- As2Se3 [C2/m], Cr_{As}, 4i site, CN = 6 (Se), mean d = 2.68 Å: DD-RSH-CAM closest chromium–selenium distance, charge state 0 2.54 Å, Δr(Cr) from the lattice site, q = 0 0.15 Å, closest chromium–selenium distance, charge state -1 2.57 Å, Δr(Cr) from the lattice site, q = -1 0.14 Å